compound & system & functional & remark & r(O-Ga) [Å] & r(O-In) [Å] & surface–adsorbate O–Zn bond length [Å] \\
\hline
clean a-InGaZnO4 slab & surface O atom (bonded to Ga and In, and to Zn of the adsorbate; 1.1 Å below the adsorbate-free surface's top heavy atom; one of 2 alike) beside reacted ZnMe2 (split into CH3Zn (on O) and CH3 (on In)), at a coverage of 0.86/nm² & r²SCAN+rVV10 & one small patch, and a learned potential made the glass; other products may be lower & 1.80 & 2.12 & 1.95 \\